ZrVNb2N4 (P3m1) by HSE06 -> mean atomic volume 10.2 Å3/atom
zinc silicon arsenide (R3m), -1% equibiaxial strain in (11-20) by PET-MAD-S 1.6 (machine-learned potential) -> strain energy E_s 1.843 meV atom⁻¹, average in-plane stress (σ_xx + σ_yy)/2 (tensile > 0) -1.373 GPa
GeSbSe3 (R-3), -0.5% [1-100] uniaxial strain by r²SCAN+D3(BJ) (remark: without LO-TO splitting) -> highest phonon wavenumber at q = 0 (without LO–TO splitting) 322 cm^-1
Al2S2ClBr (Cm), -1.2% equibiaxial strain in (010) by HSE06+D3 -> computed E_g (direct) 4.461 eV, strain energy E_s 0.560 meV atom⁻¹, average in-plane stress (σ_xx + σ_yy)/2 (tensile > 0) -0.235 GPa
Co3InC (Pm-3m) by PBEsol+DMFT -> computed electronic band gap 0.00 eV
MoRuGe (P-6m2) by PBEsol -> mean atomic volume 14.3 Å3/atom
CdHg3Se3Te (Cm) by LDA (remark: doubtful: it includes the strain energy of another functional's geometry) -> ΔH_f -0.24 eV per atom
SnGe3Si6 (Imm2), -1.5% equibiaxial strain in (100) by HSE06 -> computed electronic band gap 0.45 eV
BaSrMnWO6 (F-43m) by PBEsol+U -> net magnetic moment μ 0.50 μ_B/atom
Hf2TiS6 (R-3) by r²SCAN+rVV10 (remark: doubtful: it includes the strain energy of another functional's geometry) -> ΔH_f -1.77 eV per atom
AgCuF6 (P312) by HSE06 (remark: without LO-TO splitting) -> highest phonon wavenumber at q = 0 (without LO–TO splitting) 527 cm^-1
Ta2CrMn (P4/mmm) by r2SCAN -> computed electronic band gap 0.00 eV
RbLi2Sb (R-3m) by PET-MAD-S 1.6 (machine-learned potential) -> mean atomic volume 30.1 Å3/atom
NiAg2 (I4/mmm) by AM05 -> mean atomic volume 14.5 Å3/atom
MgHg2Se2Te (Imm2) by PBEsol -> mean atomic volume 29.9 Å3/atom
CuAuI2 (P-4m2) by PBEsol -> mean atomic volume 29.2 Å3/atom
InGa5As6 (P31m) by r2SCAN -> m_e* 0.05 m_e
Ti3Mn2Pd (P4/mmm) by BLYP -> computed electronic band gap 0.00 eV
ZrTiAu8 (P4/m) by N12 -> ΔH_f -0.32 eV per atom
LuOsSi3 (I4mm) by HSEsol+SOC -> mean density of states in a window of roughly ±0.2 eV centred on E_F 0.327 states/eV per atom
Y2NiGe (Amm2) by r2SCAN -> mean atomic volume 21.7 Å3/atom
CdMgSSe (R3m) by MACE-MPA-0 (machine-learned potential) -> mean atomic volume 26.7 Å3/atom
ZnIn2 (I4/mcm) by LDA -> ΔH_f 0.03 eV per atom
CsErTe2 (R-3m) by PBEsol (remark: not the ground state) -> net magnetic moment μ 0.70 μ_B/atom
TaZn2 (I4/mmm) by HSE06 -> transverse elastic wave velocity in the polycrystal 2.529 km s⁻¹, Debye temperature from elastic constants 336.9 K
MgAcSiBr (R-3m) by r²SCAN+D3(BJ) -> ΔH_f -1.20 eV per atom
La3Al2 (Immm) by r2SCAN -> ρ 5.345 g/cm3, mean nearest-neighbour (NN) spacing 3.006 Å, unit-cell edge length a 5.213 Å, b-axis lattice constant 7.233 Å, c lattice constant 7.757 Å, mean Al-site bond distance (CN = 9) 3.263 Å
Cu2CoCrO4 (C2/m) by HSE06 -> computed electronic band gap 2.63 eV
Mg4NbSO4 (I4/m) by HSE06 -> ΔH_f -1.95 eV per atom
RbCsSc2Se4 (P-6m2) by MN12-SX -> computed electronic band gap 2.33 eV
Na2YBiO4 (P2/m), at 2.5 GPa by r²SCAN+D3(BJ)-ATM -> total (electronic + ionic) dielectric constant 44.5
Cu3Au-type MnNi3, -1% [001] uniaxial strain by PET-OMat-S (machine-learned potential) -> frequency of the lowest Γ-point optical mode (negative values denote imaginary frequencies) 208.7 cm^-1